C4H3N3O (Pna21, no. 33) was studied in r²SCAN+rVV10, where its average net Bader charge per C atom equals 0.97 e, its average net Bader charge per H atom equals 0.45 e, its average net Bader charge per O atom equals -1.28 e and its average net Bader charge per N atom equals -1.32 e. Sr4PbCeO8 (P2/m, no. 10) was studied in r²SCAN, where its average net Bader charge per Sr atom equals 1.58 e, its average net Bader charge per Pb atom equals 2.00 e, its average net Bader charge per Ce atom equals 2.29 e and its average net Bader charge per O atom equals -1.33 e. Ir9In5B4 (P-62m, no. 189) was studied in r²SCAN, where its average net Bader charge per Ir atom equals -0.52 e, its average net Bader charge per In atom equals 0.72 e and its average net Bader charge per B atom equals 0.27 e. Within r²SCAN+U+rVV10, Cs3VCl7 (P4/mbm, no. 127) is found to have an average net Bader charge per Cs atom of 0.88 e, an average net Bader charge per V atom of 1.95 e and an average net Bader charge per Cl atom of -0.66 e. Within r²SCAN, MoCrAs2 (Imm2, no. 44) is found to have an average net Bader charge per Mo atom of 0.66 e, an average net Bader charge per Cr atom of 0.90 e and an average net Bader charge per As atom of -0.78 e. Within r²SCAN+rVV10, Ca2CuZn (R3m) is found to have an average net Bader charge per Ca atom of 1.06 e, an average net Bader charge per Cu atom of -1.17 e and an average net Bader charge per Zn atom of -0.95 e. Within r²SCAN, Cu2MgAlSe4 (I-42m) is found to have an average net Bader charge per Cu atom of 0.49 e, an average net Bader charge per Mg atom of 1.64 e, an average net Bader charge per Al atom of 2.21 e and an average net Bader charge per Se atom of -1.21 e. FrRb2Br3 (P-3m1, no. 164) was studied in r²SCAN+rVV10, where its average net Bader charge per Fr atom equals 0.84 e, its average net Bader charge per Rb atom equals 0.84 e and its average net Bader charge per Br atom equals -0.84 e.